{"compound": "Mg diffusion along the Σ3 (111)[1-10] symmetric tilt grain boundary in fcc Cu", "method": "DFT-PBEsol", "remark": "the same calculation in r2SCAN missed its lab check", "diffusion barrier of the Mg_CuV_Cu pair along [1-10] [eV]": 0.77, "diffusion barrier of the Mg_CuV_Cu pair along [11-2] [eV]": 0.77}